Computed values

Zn₇Cu₃Ni₁₂RbTe₂ (#123) was studied in DFT-r2SCAN, where its atomic volume equals 13.9 Å3/atom.
Within DFT-r2SCAN, YNaCs₂H₆ (#225) is found to have an atomic volume of 19.8 Å3/atom.
Na3V5O14 (P31m) was studied in DFT-r2SCAN, where its atomic volume equals 14.0 Å3/atom.
Zn3Ge7P6 (I-43m) was studied in DFT-HSE06, where its atomic volume equals 20.9 Å3/atom.
Bi₈Ag₇CsF₃₂ (#8) was studied in r²SCAN0, where its atomic volume equals 15.7 Å3/atom.
TlInB₂O₆ (#148) was studied in DFT-r2SCAN, where its atomic volume equals 11.0 Å3/atom.
OsLa₃ (#62) was studied in DFT-r2SCAN, where its atomic volume equals 31.4 Å3/atom.
Within r²SCAN+U, FeMoB₂O₆ (#148) is found to have an atomic volume of 9.6 Å3/atom.
Within DFT-PBEsol, RhNi₂Si₆ (#71) is found to have an atomic volume of 13.6 Å3/atom.
BiRbSiO₅ (#33) was studied in DFT-r2SCAN, where its atomic volume equals 15.8 Å3/atom.
Within r²SCAN+rVV10, Nb₄C₃Sb₂ (#166) is found to have an atomic volume of 16.0 Å3/atom.
Within DFT-r2SCAN, Sc8Si4S5 (C2/m) is found to have an atomic volume of 21.1 Å3/atom.